DFT results

Formula & Space group & Case & Theory & V/N [Å³ per atom] \\
\hline
Zn$_{4}$Mg$_{2}$Se$_{5}$Te & P3m1 & - & HISS & 25 \\
GaAgMgTe$_{3}$ & Cm & - & HSE03 & 32 \\
RuV$_{2}$ & I4/mmm & - & LDA & 13 \\
NiCaPN & P4/nmm & - & OFR2 & 13 \\
LiPbIrH6 & F-43m & - & HSE06 & 11 \\
BaZnCd3 & I4mm & - & HSE06 & 28 \\
CdIn$_{2}$F$_{4}$ & I4/mmm & +3.6% isotropic strain within the (001) plane & r²SCAN+rVV10 & 17 \\
Cu$_{2}$BeBr$_{4}$ & I-42m & - & PET-OMAD-S (machine-learned potential) & 23 \\